According to RPA@r2SCAN, BaSrTi2O6 in R3m, rhombohedral has a mixing energy relative to BaTiO3 and SrTiO3 in the R3m structure of 1.258 meV/atom.